DFT results

LiAuI$_{4}$ (space group P2$_{1}$/c), under biaxial strain of +1.5% in the (001) plane, other dimensions fixed by LDA => mean electron mass 0.58 m_e
Li2PbWO6 (space group P4/m), on the lattice of Li2GeWO6 by PBEsol => mean electron mass 0.30 m_e